Simulation summary

- monoclinic TlBa15W7TcO40 (Cm, #8): DFT-HSE06 enthalpy of formation -2.6 eV atom⁻¹
- tetragonal TaAu2 (I4/mmm, #139), (103) face: DFT-r2SCAN (remark: perhaps lowered by a distortion) surface energy per unit area 1.2 J m-2
- orthorhombic ZnSiN2 (Pna2_1, #33), (110) face: r2SCAN+rVV10 VBM depth below vacuum 5.1 eV
- monoclinic MoO2 (P2_1/c, #14): DFT-r2SCAN (remark: the magnetic order is undecided) max. atomic moment 0.25 Bohr magnetons, volume magnetization μ0M 0.00 T, abs((N_↑ − N_↓)/(N_↑ + N_↓)) at EF 0.00 %, energy advantage of parallel spin alignment over the best alternative arrangement -3.1 meV per magnetic atom
- triclinic Sn2Nb5O12 (P-1, #2): DFT-r2SCAN crystal density 5.45 g/cc, energy above the convex hull of competing phases 125 meV atom⁻¹, atomisation energy per atom 6.28 eV atom⁻¹, D(EF) 0.10 per eV per atom
- α-NaAlO2: DFT-HSE06 calculated Eg^dir 6.84 eV, crystal density 3.62 g/cc; vs experiment: density 3.61 g/cm³ (α-NaFeO2 type, high-pressure form, synthesised at 110 kbar and 900 C)
- Ta3W2Sb (P4/nmm), (001) surface: r2SCAN+rVV10 surface energy per unit area 0.4 J m-2
- vacancy-ordered double perovskite K2TiCl6 (Fm-3m): r2SCAN+rVV10 bulk elastic modulus 21 GPa
- orthorhombic Sr7CrTa4V4O24 (P222, #16): r2SCAN+U enthalpy of formation -3.1 eV atom⁻¹
- monoclinic SrBe4O5 (C2, #5), (100) face: the study of adsorption in HSE06+D4 (starting from r2SCAN's structures) energy change on fluorine adsorption using the HSE06 hybrid functional with Grimme's D4 dispersion -2.49 eV
- monoclinic K4Ba8SbAs3O4 (Pm, #6): DFT-HSE06 calculated energy gap including spin-orbit interaction 1.56 eV
- Hf8N (P-3m1), (10-10) surface: DFT-r2SCAN surface energy per unit area 2.1 J m-2
- tetragonal Nb5Ge3, O_i center: DFT-r2SCAN binding energy for single-O insertion 2.38 eV, lattice volume expansion due to a single oxygen interstitial 10.6 Å3, ΔM_tot of the cell on adding one O atom 0.00 Bohr magnetons
- monoclinic RbLi2Bi2SbTe3Se3 (C2/m, #12), (001) face: HSE06, as a correction to r2SCAN+rVV10 IP (HSE06, most stable facet) 2.17 eV, EA (HSE06) 0.71 eV
- La2ScZrSnSiN (C2/m): DFT-r2SCAN atomic volume 23 Å^3/atom
- monoclinic Pt2Sb3Te (Pm, #6): r2SCAN+rVV10 net magnetic moment μ 0.0 Bohr magnetons per atom